crystal	symmetry	case	experiment	method	remark	result
YScOSe2	P4/nmm, No. 129	-	-	MACE-MPA-0 (machine-learned potential)	-	bulk elastic modulus 72 GPa
AgTl3P2Se2	P-4m2, No. 115	-	-	r2SCAN	-	calculated bandgap energy 0.00 eV
VCrC	P3m1	on the lattice of HfCrC	-	TPSS	-	near-Fermi-level density of states (DOS, window half-width ≈ 0.2 eV) 0.733 states/eV per atom; Fermi velocity averaged over the Fermi surface 2.559 10⁵ m/s
BaAcGaO4	I4mm, No. 107	-	-	r2SCAN+D3(BJ)	-	hole eff. mass (directional harmonic avg.) 1.264 m_0
HfZnAl2	I4/mmm, No. 139	-	-	rSCAN	-	near-Fermi-level density of states (DOS, window half-width ≈ 0.2 eV) 0.601 states/eV per atom; Fermi velocity averaged over the Fermi surface 5.367 10⁵ m/s
LuAl2Si2	P-3m1	-1.6% biaxial strain in the (0001) plane	-	mBEEF	-	calculated bandgap energy 0.00 eV
Au5In	C2/m	-	-	PET-OMat-S (machine-learned potential)	-	bulk elastic modulus 115 GPa
BaFe2SbAs	I4mm, No. 107	using the BaMn2SbAs cell parameters	-	PBEsol	-	net magnetization 0.19 μB per atom
Sr3BiO	Pm-3m, No. 221	-	-	HSE06	-	calculated bandgap energy 0.00 eV
K4PtP2S8	P-1	-	-	EV93	doubtful	CBM effective mass 2.51 m_0
YCuOSe	P4/nmm, No. 129	2.5 GPa	YCuOSe (tetragonal, P4/nmm) at ambient pressure: optical gap = 2.58 eV (powder, direct, diffuse reflection)	DD-PBE0	-	calculated bandgap energy 2.44 eV
Zr2NiAg	Fm-3m, No. 225	-	-	OFR2	-	near-Fermi-level density of states (DOS, window half-width ≈ 0.2 eV) 1.319 states/eV per atom; Fermi velocity averaged over the Fermi surface 3.100 10⁵ m/s
Zn2SSe	P3m1	+1.5% uniaxial strain along [0001]	-	LDA	-	atomic volume 20.1 Å³/atom
Na2MgSiSe4	I-42m, No. 121	-	-	PBEsol	-	calculated minimum direct energy gap 2.191 eV
TiSiC2	R3m	+1% biaxial strain in the (0001) plane	-	r2SCAN	without LO-TO splitting	highest optical phonon frequency at Γ 819 cm^-1
ordered CaSe0.8Te0.2	I4/m, No. 87	-	-	PET-OMat-S+D3(BJ) (machine-learned potential)	-	formation enthalpy -2.00 eV atom⁻¹
Sc2InN3	Immm, No. 71	-1.6% isotropic strain within the (010) plane	-	r2SCAN	-	largest N–ligand distance in the first coordination shell 2.313 Å; strain perpendicular to the (010) plane 1.257 %
NiAs-type MgTe	-	+3% shear deformation between [1-100] and [11-20]	-	LDA	-	min. optical phonon freq. at Γ (imag. as negative) 95.29 cm^-1; direction-averaged optical dielectric constant 9.113; orientationally averaged refractive index in the long-wavelength limit 3.019
SrHgIn2Ge	I4mm, No. 107	-	-	r2SCAN	-	atomic volume 26.6 Å³/atom
A15 V3Au	-	+1.2% isotropic strain within the (001) plane	-	OFR2	-	strain energy per atom 4.821 meV/atom; mean in-plane normal stress in the tension-positive convention 4.949 GPa
Cu3Ga2	C2/m, No. 12	-	-	r2SCAN	-	longitudinal sound speed in the polycrystalline material 4.628 km s⁻¹; polycrystalline transverse sound velocity 2.218 km s⁻¹; θD from elastic constants 317.3 K
KLi2As	R3m, No. 160	-	-	PBEsol on HSE06 bands+SOC	-	orientation-averaged electron mobility at room temperature 156.9 cm2/V·s; basal-plane electron mobility at room temperature 140.2 cm2/V·s; electron mobility parallel to c at room temperature 190.3 cm2/V·s; one-third of the trace of the hole mobility tensor at room temperature 26.84 cm2/V·s; in-plane (ab) hole mobility at room temperature 39.29 cm2/V·s; μh along c at room temperature 1.959 cm2/V·s
TaRu5	P4/mmm, No. 123	-	-	PET-MAD-S 1.6 (machine-learned potential)	-	formation enthalpy 0.07 eV atom⁻¹
beta-HfMo2O8	C2/c, No. 15	+1% isotropic strain within the (001) plane	-	DD-r2SCANH+SOC	-	calculated minimum direct energy gap 5.431 eV
PbFe2S4	I4/m, No. 87	-	-	HSE03	without LO-TO splitting	highest optical phonon frequency at Γ 390 cm^-1
GaAl2PAs2	I-4m2, No. 119	+1.2% isotropic strain within the (001) plane	-	PBEsol	-	calculated minimum direct energy gap 1.228 eV
MoNi6Al	P4/mmm, No. 123	-	-	HSE06	-	formation enthalpy -0.13 eV atom⁻¹
Al5NPAs3	Cm	-	-	LDA	-	atomic volume 18.7 Å³/atom
Ta2Cu2In	I4/mmm, No. 139	-	-	PET-OMAD-S (machine-learned potential)	-	min. optical phonon freq. at Γ (imag. as negative) 70.52 cm^-1
La6As2SbP3	C2/m, No. 12	-	-	r2SCAN	-	mass per unit volume 5.573 g cm⁻³; mean NN distance 3.046 Å; a 19.10 Å; unit-cell parameter b 4.375 Å; cell parameter along the c axis 8.779 Å; angle between the a and c axes of the conventional cell 103.4 deg
ZrV2GaN	Cmcm, No. 63	-	-	PBEsol	-	near-Fermi-level density of states (DOS, window half-width ≈ 0.4 eV) 0.753 states/eV per atom; arithmetic mean of the Voigt and Reuss shear moduli 74.70 GPa; isotropic Young's modulus in the Voigt–Reuss–Hill (VRH) scheme 194.7 GPa; ω_max(Γ) of the simulation cell 610.0 cm^-1; Zr3GaN–V3GaN mixing energy (Cmcm endmembers as reference) 85.47 meV/atom; isotropic Poisson ratio (VRH) 0.303
CaAuH3	R3m, No. 160	-	-	HSE12s	-	calculated minimum direct energy gap 2.726 eV; hole eff. mass (directional harmonic avg.) 0.569 m_0